First-principles data

According to Meep, on PBEsol, La3Mg2Ga9 in Immm (gap: HSE06, wavelength: 248, period: 100, width: 30, height: 150) has a polarization extinction ratio (PER) of the wire grid at 248 nm of 22.8 dB and a wire grid polarizer transmission (248 nm) of 53 %.
According to r2SCAN, Ac$_{2}$Ca$_{3}$Si$_{4}$ in P2$_{1}$/c has a shear modulus of 38 GPa and a Young's modulus of 92 GPa.
According to Eliashberg theory (on r2SCAN's linear response, with PBEsol's spin-orbit correction), Ag$_{3}$Ba$_{2}$InSn$_{4}$ in P$\bar{4}$m2 has an electron–phonon coupling constant times mean square phonon energy of 53.8 meV² and a r2SCAN logarithmically averaged phonon energy ħω_log, with the spin-orbit coupling correction if any of 6.1 meV.
According to r2SCAN, a (110)-oriented surface of B$_{4}$Fe$_{2}$Ti in Immm has a surface energy γ of 2.4 J/m^2.
At the r2SCAN level, Sm3Co2Ge4 in C2/m shows a blueshift of the highest-frequency Raman-active mode under 1% linear compression of 13.6 cm^-1.
At the r2SCAN level, NiOsF6 in R-3 shows an incompressibility of 43 GPa.
At the r2SCAN level, schreibersite (Fe$_{3}$P) shows a ΔH$_{f}$ of -0.3 eV per atom. In the lab, it shows a formation enthalpy of -164 kJ/mol (298 K).
According to r2SCAN, Mg7Tl2 in P-31m has a cell volume per atom of 23 Å3/atom.
According to r2SCAN+rVV10, Mg3HgSe4 in I-42m has a magnetic moment of 0.0 μ_B/atom.
According to r2SCAN, Hf4N in Pm-3m has a shear modulus of 85 GPa and a Young's modulus of 216 GPa.
According to ensemble Monte Carlo (on r2SCAN's valleys corrected by HSE06), AsCuNa$_{2}$ in Cmcm (remark: with imaginary phonons left out) has a mean electron velocity over the first 50 nm of travel (E = 100 kV/cm) of 1.92 10⁷ cm/s and a v$_{drift}$ (electrons, F = 100 kV/cm) of 0.86 10⁷ cm/s.
According to the Bethe-Salpeter equation for an X-ray absorption spectrum (on r2SCAN's bands), minrecordite C$_{2}$CaO$_{6}$Zn has a BSE-calculated cross-section σ at the first peak of the carbon K-edge NEXAFS spectrum of 8.80 Mb.
According to r2SCAN, O$_{2}$Ti-II in Pbcn has a maximum directional lattice thermal conductivity at 300 K from the Boltzmann transport equation with r2SCAN of 9.09 W/m·K.
At the r2SCAN+rVV10 level, MgTe$_{3}$Zn$_{2}$ in Cc shows a κ$_{ph}$,a (300 K, r2SCAN BTE) of 12.16 W/m·K, a phonon thermal conductivity along b at 300 K from r²SCAN Boltzmann transport calculations of 11.14 W/m·K, a c-axis κ$_{lat}$ at 300 K from first-principles Boltzmann transport (r²SCAN) of 12.08 W/m·K, a phonon mean free path at which the normalized cumulative κ$_{L}$ reaches 0.5 (BTE with r2SCAN, T = 300 K) of 355.8 nm, a mean κ$_{lat}$ at 300 K with no phonon–isotope scattering (r2SCAN phonon BTE) of 11.99 W/m·K and a 4ph scattering rate Γ$_{4ph}$ normalised by the total rate for heat-carrying modes at 300 K (BTE with r2SCAN force constants) of 21.5 %.
According to r2SCAN+D4, a (01$\bar{1}$8)-oriented surface of BY in R$\bar{3}$m has a surface energy γ of 1.3 J/m^2.
At the r2SCAN level, a (201)-oriented surface of Au$_{3}$BaCd$_{2}$ in Cmcm shows a surface energy γ of 0.7 J/m^2.